Q: What does r2SCAN give for a Zn atom (bonded to 4 O at 1.95 to 2.04 Å) in amorphous phase of In-Ga-Zn-O with 1:1:4 cation stoichiometry (defect-free, quenched sample 5) (remark: such values missed their lab check; a learned potential made the glass; the sign means little, as η is near 1)?
A: The nuclear quadrupole coupling constant C_Q of ⁶⁷Zn is -17.8 MHz and the asymmetry ηQ of the quadrupole coupling tensor is 0.91.

Task: estimate the r²SCAN ΔSCF on HSE06 geometries result for a Ga atom (bonded to 3 N at 1.98 to 2.03 Å and 1 Ga at 2.62 Å; 1.8 Å from the defect's centre; 3.8 Å into the GaN from the interface) at an N vacancy (charge -1; 4.4 Å into the GaN from the interface) in a stack of SiO2 on (1-100) GaN (remark: atoms' shifts narrowly missed their lab check; one small model of the interface).
Answer: EB(Ga 2p, with defect) − EB(Ga 2p, same atom without defect) -0.95 eV

Task: estimate the r2SCAN result for an O vacancy with added N near the interface of amorphous Al2O3 on amorphous InGa3Zn2O8 (4.9 Å into the amorphous InGa3Zn2O8 from interface 1) (remark: one site in one model; the glass itself may hold the carrier; the defect moves or rebonds away from this site; a lower electronic state wasn't relaxed; a nearby site is lower; a lower state of another sort isn't counted; includes a wider rearrangement of the stack; its depth differs with its charge; the same calculation in HSE06 missed its lab check).
Answer: (+5/+3) charge transition level above the VBM of amorphous InGa3Zn2O8 0.15 eV

Q: What does PBEsol + Landauer transport give for Si at the Σ27 (115)[1-10] symmetric tilt grain boundary in fcc Cu (substituting for Cu, 3.01 solute atoms per nm²) (remark: the same calculation in r2SCAN missed its lab check on pure metals' clean boundaries; may depend on the cell's size; may not be converged; the boundary changed form in its last relaxation)?
A: The solute-induced increase in specific grain boundary resistance is 0.138 fΩ m², the RA product is 0.260 fΩ m², the average electron reflection coefficient is 22.7 % and the ballistic Landauer conductance per unit area is 0.8749 ×10¹⁵ S/m².

Task: estimate the r2SCAN result for a pair made of C incorporated on the O sublattice and Cu at an interstitial site in quartz (O2Si) (P3_221) (net spin 1 μB at charge -2 and 0 μB at charge -3, in a metastable form at charge -2) (remark: one charge is never the lowest (negative U); an unsure charge correction; such values missed their lab check).
Answer: full width at half maximum of the emission band at 0 K for hole capture at charge -3 0.54 eV

Q: What does harmonic transition-state theory on r²SCAN+rVV10//rev-vdW-DF2 give for the Co(CH2CHCH2)(CO)3* + H* → Co(CO)3* + CH3CHCH2* step on the (0001) surface of Co (remark: the same calculation in rev-vdW-DF2 missed its lab check on barriers; a ligand is bound by another atom than usual; its magnetic state may differ from rev-vdW-DF2's)?
A: The log10 of the forward rate constant in s⁻¹ at 200 °C, per site at unit coverages is 1.5, the log10 of the forward rate constant in s⁻¹ at 300 °C, per site at unit coverages is 3.6, the log10 of the forward rate constant in s⁻¹ at 400 °C, per site at unit coverages is 5.1 and the log10 of the reverse rate coefficient in s⁻¹ per surface site at 300 °C, for unit coverages of the reacting species is 0.2.

Q: What does rev-vdW-DF2 on r²SCAN+rVV10 geometries give for one triplet O2 molecule in amorphous As2Se3 (at one cell's bottleneck, centred 1.95 Å from the nearest atom of the undisturbed glass, closest contact O to As 2.74 Å) (remark: not checked against measurements; a learned potential made the glass; the search can miss sites where the gas takes an electron or reacts; the top is approximate, as no saddle converged)?
A: The permeation energy barrier ΔE_perm (top of the easiest pathway through the glass, with the free gas as zero) is 0.47 eV and the ETS − E_min for diffusion (TS: highest point of the easiest path through the glass, min: lowest-energy site) is 0.62 eV.

Task: estimate the r²SCAN+rVV10 result for the reaction Co(CO)3(NO) → Co(CO)2(NO)* + CO (neutral ligand's displacement) on hydroxylated α-Al2O3 substrate, (0001) face, bridging OH site density 15.3 nm⁻² (1.37 nm² cell).
Answer: ZPE contribution to the surface reaction barrier Ea, referenced to the adsorbed reactant -0.08 eV, zero-point energy correction to the transition-state energy relative to the separated reactants -0.06 eV, change in the pre-reaction adsorption energy on including ZPE 0.02 eV and difference in zero-point energy between the separated products and the separated reactants (products minus reactants) -0.08 eV

Q: What does r2SCAN give for an O atom (bonded to 1 In, 1 Ga and 2 Zn at 1.83 to 2.15 Å) in amorphous phase of In-Ga-Zn-O with 1:3:2 cation stoichiometry (defect-free, quenched sample 6) (remark: such values missed their lab check; a learned potential made the glass)?
A: The ¹⁷O C_Q is -2.58 MHz and the asymmetry ηQ of the quadrupole coupling tensor is 0.77.

Task: estimate the HSE06 result for a hafnium–oxygen divacancy in monoclinic HfO2 (on the O site with 3 Hf neighbours at a mean 2.08 Å, net spin 1 μB at charge -1 and 0 μB at charge -2) (remark: one charge is never the lowest (negative U)).
Answer: mass-weighted structural difference ΔQ = (Σ mi ΔR_i²)^½ between charge states -1 and -2 3.48 amu^½ Å and peak atomic displacement for the -1/-2 charge-state pair 0.34 angstrom

Task: estimate the r²SCAN on HSE06 geometries result for a pair made of Ca incorporated on the Ga sublattice and Mn incorporated on the Ga sublattice in wurtzite GaN (charge +1, spin 1, about Cs symmetry, nucleus: N with 1 Mn at 1.82 Å and 3 Ga at 2.02 to 2.03 Å, 1.82 Å from the atom with the most spin, mean of 2 alike) (remark: in a test radical the isotropic part was over 25% off the all-electron value).
Answer: isotropic ¹⁴N hfcc -1.29 MHz and ¹⁴N dipolar HFCC A_dip (A∥ = A_iso + 2A_dip) -1.55 MHz

Q: What does harmonic transition-state theory on RPBE//rev-vdW-DF2 give for the surface step Ru(hfac)* + H* → Ru* + Hhfac* on Ru(0001) (Hhfac: hexafluoroacetylacetone (enol), hfac: hexafluoroacetylacetonate) (remark: the barrier may be far too high, as the path may not begin at the reactant's lowest pose; an earlier saddle may be higher)?
A: The log10 of the forward rate constant in s⁻¹ at 200 °C, per site at unit coverages is -0.7, the log10 of the forward rate constant in s⁻¹ at 300 °C, per site at unit coverages is 1.8, the log10 of the forward rate constant in s⁻¹ at 400 °C, per site at unit coverages is 3.6 and the log10 of the reverse rate coefficient in s⁻¹ per surface site at 300 °C, for unit coverages of the reacting species is 4.3.

Q: What does r²SCAN+rVV10 give for a bilayer of SnSSe (S-Sn-Se from the bottom) on HfSe2 sliding from AbC AbC to AbC BcA stacking (sites lettered from the bottom, anions in capitals, strained to a common lattice) (remark: not checked against measurements)?
A: The AbC AbC stacking interlayer binding energy is 16.75 meV Å⁻², the sliding energy barrier from AbC AbC stacking is 24.41 meV per unit cell, the sliding barrier normalized by interface area, out of AbC AbC stacking is 2.013 meV Å⁻², the interlayer sliding barrier out of the AbC BcA stacking is 8.80 meV per unit cell and the maximum lateral shear stress between the layers, starting from AbC AbC stacking is 417 MPa.

Q: What does PBE0-D4//rev-vdW-DF2 give for solid Fe(C5H4I)(C5H5) (C5H4I has SMILES Ic1cc[cH-]c1) (molecular crystal, space group Pc, 4 formula units per primitive cell) (remark: the same calculation in rev-vdW-DF2 missed its lab check on differences between like compounds; melting and decomposition are ignored; this method overstates metal-organics' vapor pressures, on average over tenfold)?
A: The log10(p_vap/Pa) at 25 °C is 0.8, the log10(p_vap/Pa) at 75 °C is 2.9, the log10(p_vap/Pa) at 125 °C is 4.4 and the solid–vapour equilibrium temperature at 1 Torr is 328 K.

Q: What does r²SCAN+rVV10//rev-vdW-DF2 give for the reaction Si2Cl6* → 2 SiCl3* on Si-terminated CoSi2(111) precovered with 0.7 iPr-dad per nm² (1.49 nm² cell, iPr-dad: 1,4-diisopropyl-1,4-diazabutadiene) (remark: the same calculation in rev-vdW-DF2 missed its lab check on clean surfaces' barriers; only an estimate, as no saddle converged)?
A: The activation energy from the adsorbed reactant is 1.35 eV and the apparent activation barrier, referenced to the gas-phase reactant is 0.65 eV.

Q: What does r²SCAN+rVV10//rev-vdW-DF2 give for the RuCl(CO)3* + AlH3Cl* → RuHCl(CO)3* + AlH2Cl* step on the (110) surface of RuAl with mixed Al/Ru termination (remark: this method puts whole depositions too far uphill; the slab's lower magnetic state isn't used)?
A: The reaction energy relative to isolated adsorbed species, without coadsorbate interactions is -0.51 eV.